Simulation summary

RPBE predicts that diffusion of H within the plane of the Σ3 (112)/[11̄0] symmetric tilt GB of FCC Rh (remark: the same calculation in r2SCAN missed its lab check) has an E_segr vs the solute in its ground-state site in bulk Rh (<0 = bound) of -0.22 eV.